| crystal | space group | method | result |
|---|---|---|---|
| germanium diiodide (GeI₂) | P6₃mc | MS2 | hole conductivity effective mass (directional harmonic mean) 1.424 m_0 |
| AlAgMg₂Se₄ | I4̄2m | DFT (r2SCAN) | hole conductivity effective mass (directional harmonic mean) 1.622 m_0; modulus of rigidity (Hill average) 17.70 GPa; modulus of elasticity (Hill average) 47.84 GPa; C11 69.83 GPa; C12 46.76 GPa |